Computed values

SnHf₂SSe₅ (#156), +2% biaxial strain parallel to (0001) / r2SCAN+D3(BJ) / electron effective mass m*: 0.49 m0
magnesium cadmium mercury selenide (Mg₃Cd₂HgSe₆) (#156), at 4 GPa / HSE06 / electron effective mass m*: 0.15 m0
HfZrSn2O8 (Pm) / MS2 / electron effective mass m*: 0.46 m0
Pb2MgSn2Te5 (R-3m) / PBEsol (remark: doubtful: the gap is so narrow that the bands may be inverted) / electron effective mass m*: 0.14 m0
NbCaNO₂ (#140) / r²SCAN (remark: doubtful) / electron effective mass m*: 0.34 m0
litharge (lead(II) oxide) / optB86b-vdW / electron effective mass m*: 0.31 m0
strontium lanthanum niobium oxide (Sr₂LaNbO₆) (#12) / PBEsol (remark: doubtful) / electron effective mass m*: 0.87 m0
silver thallium zirconium sulfide (Ag₃TlZrS₄) (#215) / LAK / electron effective mass m*: 0.70 m0
C₆Cl₂N₂S₄ (#14), at 2 GPa / LDA / electron effective mass m*: 1.21 m0
C10H6Ga2F4N4 (C2/m), +3% uniaxial strain along [001], other dimensions held / r2SCAN+D3(BJ) / electron effective mass m*: 3.60 m0
YAB (Al₃YB₄O₁₂), at 4 GPa / PBEsol / electron effective mass m*: 1.85 m0
cesium rhodium fluoride (Cs₃RhF₆) (#12), uniaxial strain ε = +1% along [010] / r²SCAN (remark: doubtful) / electron effective mass m*: 2.21 m0